DFT results

We ran DFT (r2SCAN) on hexagonal intermetallic LuHgIn (P6_3mc, #186) and found that its r2SCAN plasma frequency is 2.54 eV, its r2SCAN resistivity of a square wire of width 8 nm at 300 K is 57.2 μΩ cm, its phonon-limited resistivity at 77 K from the Ziman formula (r2SCAN) is 5.39 μΩ cm, its r2SCAN phonon-limited TCR at 300 K is 0.343 % per K, its r2SCAN Drude scattering time τ at 300 K is 30.1 fs and its r2SCAN electrical resistivity anisotropy ratio (max/min) is 3.27.
When Zr2CS MAX phase (P6_3/mmc, #194) is calculated with DFT (r2SCAN), the r2SCAN plasma frequency is 3.27 eV, the r2SCAN resistivity of a square wire of width 8 nm at 300 K is 37.5 μΩ cm, the phonon-limited resistivity at 77 K from the Ziman formula (r2SCAN) is 1.32 μΩ cm, the r2SCAN phonon-limited TCR at 300 K is 0.44 % per K, the Drude scattering time τ at 300 K is 28.4 fs and the r2SCAN electrical resistivity anisotropy ratio (max/min) is 2.02.